First-principles data

With PET-MAD, on structures that it relaxed and DFT didn't, we obtain for a (210) slab of MnCo10Al9 (No. 87) (remark: on (210), nearest to Mn) an energy of N2's fragments side by side by a learned potential, which relaxed the structures of -3.13 eV.